Simulation summary

* PbO, sheet, +3% biaxial strain in its plane: LDA (VWN) calculated smallest direct gap 2.115 eV
* ordered In0.5Ga0.5N (R-3m): GGA-PBEsol energy of formation 0.06 eV/atom
* Hf3Pd (P63/mmc), at 5 GPa: PET-MAD-S 1.6 (machine-learned potential) volume 18.9 Å³/atom
* ordered In0.5Al0.5P0.5Sb0.5 (Pmm2), under +4.5% shear between [010] and [100]: GW (G0W0 from PBE) calculated smallest direct gap 0.564 eV
* CoNi2Al2 (Imm2): GGA-PBEsol density of states within about 0.2 eV of the Fermi level 0.936 states/eV per atom
* L10 NiFe, +1% (001) biaxial strain: GGA-PBEsol strain normal to the (001) plane -1.005 %
* ordered LiTa0.5Nb0.5O3 (I4mm), (001) in-plane biaxial strain of +1.5%, no out-of-plane cell relaxation: BLYP energy relative to the unstrained cell 5.161 meV/atom, mean in-plane stress, positive in tension 4.696 GPa
* Pb2HfSnO6 (I4mm), at 6 GPa: AM05 mean electron mass 0.30 m_e
* rock-salt zirconium mononitride (Fm-3m), +2.4% (001) biaxial strain: WC density of states within about 0.2 eV of the Fermi level 0.339 states/eV per atom, mean Fermi velocity 9.923 10⁵ m/s, energy relative to the unstrained cell 26.00 meV/atom, mean in-plane stress, positive in tension 13.19 GPa
* PbCdSSe (P3m1): mBJ mean electron mass 0.48 m_e
* Pt2RuNiSi4 (Pm): GGA-PBE mean distance from the Ru site to its 10 nearest neighbours 2.650 Å
* dhcp aluminum (P6_3/mmc): GGA-PBE lowest optical phonon at the zone centre (negative if imaginary) 74.41 cm⁻¹
* WRe3O12 (Pmm2): rVV10 lattice constant a 3.793 Å, lattice constant b 3.815 Å, lattice constant c 13.98 Å, density 7.669 g/cm³, mean distance to the nearest neighbour 1.833 Å
* hcp Pt (P63/mmc): GGA-PBEsol density of states within about 0.2 eV of the Fermi level 1.767 states/eV per atom
* Sr2GaSbO6 (P4/mbm): GGA-PBE calculated smallest direct gap 0.923 eV
* SnMoS4 (P-6m2), -0.75% (0001) biaxial strain: PBE+D3(BJ) (remark: without LO-TO splitting) top optical phonon 431 cm-1
* calcite-type ScBO3 (R-3c): PET-OMat-S (machine-learned potential) shear modulus (Hill average) 77.86 GPa, Young's modulus (Hill average) 200.6 GPa, elastic constant C11 322.6 GPa, elastic constant C12 118.9 GPa, elastic constant C13 98.21 GPa, elastic constant C33 193.9 GPa
* CoSn (Pm-3m): GGA-PBEsol lattice constant a 3.103 Å, density 9.872 g/cm³, mean distance to the nearest neighbour 2.687 Å
* ordered Ba0.5Sr0.5ZrO3 (Amm2): GW (G0W0 from PBE) calculated band gap 4.76 eV
* LaGaO3 (Imma), -1.5% uniaxial strain along [001]: PBE+D3 hole mass (harmonic mean over directions) 1.449 m_e, energy relative to the unstrained cell 2.164 meV/atom, uniaxial stress, positive in tension -3.796 GPa
* Ir2Sb (Fm-3m): MACE-MPA-0 (machine-learned potential) (remark: without LO-TO splitting) top optical phonon 202 cm-1
* Cd4SSe3 (Cm): Stillinger-Weber (force field) volume 26.9 Å³/atom
* CsTlCl2 (P-3m1), fixed CsTlBr2 cell: PBE0@PBE calculated smallest direct gap 5.448 eV
* cadmium zirconate (R3c), -0.5% (10-10) biaxial strain: HSE06@PBE calculated band gap 4.17 eV